Simulation summary

formula & symmetry & case & method & result \\
\hline
MgTe3Zn2 & Cc, #9 & La-on-Zn substitution & the study of a defect in HSE06 (with r²SCAN+rVV10's lattice and size correction) & acceptor transition level of the defect above the valence band maximum (HSE06) 2.23 eV; depth of the deepest CTL from the closest band edge (HSE06 hybrid functional) 0.36 eV; ionisation energy of the La donor (E_CBM − ED) from HSE06 0.36 eV \\
CsYI4 & C2/c & Zr on Y's site & the study of a defect in HSE06 (with r²SCAN+rVV10's lattice and size correction) & acceptor transition level of the defect above the valence band maximum (HSE06) 3.37 eV; depth of the deepest CTL from the closest band edge (HSE06 hybrid functional) 1.93 eV; dopant donor ionisation energy from the conduction-band edge calculated with HSE06 1.93 eV \\
BrHRb2S & P21/m, #11 & Cl-on-S substitution & the study of a defect in HSE06 (with r²SCAN+rVV10's lattice and size correction) & acceptor transition level of the defect above the valence band maximum (HSE06) 2.69 eV; depth of the deepest CTL from the closest band edge (HSE06 hybrid functional) 1.86 eV; dopant donor ionisation energy from the conduction-band edge calculated with HSE06 1.86 eV \\
Ba2Nb2O7 & C2/m, #12 & W-on-Nb substitution & the study of a defect in HSE06 (with r²SCAN's lattice and size correction) & acceptor transition level of the defect above the valence band maximum (HSE06) 4.70 eV; depth of the deepest CTL from the closest band edge (HSE06 hybrid functional) 1.49 eV; dopant donor ionisation energy from the conduction-band edge calculated with HSE06 1.49 eV \\